Formula, Space group, Functional, Mass per unit volume [g/cm³], Signed distance to the hull of all other phases (positive above) [meV atom⁻¹], Cohesion energy [eV atom⁻¹], Fermi-level density of states [per eV per atom]
Ba3La2Sb4, I4/mmm, DFT (r2SCAN), 4.89, 303, 3.81, 0.52